First-principles data

CuPSe (No. 31) was studied in HSE06, where its electronic DOS in a window of about ±0.2 eV centered on the Fermi energy equals 0.282 states/eV per atom. Within TPSS, L12 TiIr₃ (No. 221) is found to have an electronic DOS in a window of about ±0.2 eV centered on the Fermi energy of 0.665 states/eV per atom and an average Fermi velocity of 4.775 10⁵ m/s. Within PBEsol, Ta₂NbAsP₂ (No. 38) is found to have an electronic DOS in a window of about ±0.2 eV centered on the Fermi energy of 0.172 states/eV per atom, an arithmetic mean of the Voigt and Reuss shear moduli of 125.2 GPa, a VRH Young's modulus of 311.0 GPa, a Hill-averaged Poisson ratio of 0.241, a polycrystalline longitudinal sound velocity of 5.997 km/s and a transverse elastic wave velocity in the polycrystal of 3.501 km/s. Within r2SCAN, Ag3Sb (Pmmn) is found to have an electronic DOS in a window of about ±0.2 eV centered on the Fermi energy of 0.188 states/eV per atom. the Sr-Nb-Ir compound SrNb₂Ir₂ (No. 139) was studied in AM05, where its electronic DOS in a window of about ±0.2 eV centered on the Fermi energy equals 0.489 states/eV per atom. Sn₂GePb₅ (No. 35) ((001) in-plane biaxial strain of +3%) was studied in MS-PBEl, where its electronic DOS in a window of about ±0.2 eV centered on the Fermi energy equals 0.234 states/eV per atom. Within optB88-vdW, ScMo2B4 (Immm) is found to have an electronic DOS in a window of about ±0.2 eV centered on the Fermi energy of 0.245 states/eV per atom. Within PBEsol, Sb₃AlN₃P (No. 156) is found to have an electronic DOS in a window of about ±0.2 eV centered on the Fermi energy of 0.246 states/eV per atom. Within PBEsol+SOC, the Ti-Co compound TiCo₇ (No. 225) (in the unit cell of TiRh₇) (remark: doubtful) is found to have an electronic DOS in a window of about ±0.2 eV centered on the Fermi energy of 1.341 states/eV per atom, a largest atomic spin magnetic moment of 1.979 μ_B and a maximum magnitude of the site-projected orbital moment of 0.115 μ_B. Within HSE06, titanium copper germanide (Ti₂CuGe) (No. 123) is found to have an electronic DOS in a window of about ±0.2 eV centered on the Fermi energy of 0.679 states/eV per atom and an average Fermi velocity of 3.425 10⁵ m/s. Within LDA, ordered ScP₀.₅As₀.₅ (No. 166) is found to have an electronic DOS in a window of about ±0.2 eV centered on the Fermi energy of 0.145 states/eV per atom. Within N12, the Y-Au-Zn-Al compound YAuZnAl₂ (No. 107) (in the unit cell of YCuZnAl₂) is found to have an electronic DOS in a window of about ±0.2 eV centered on the Fermi energy of 0.390 states/eV per atom.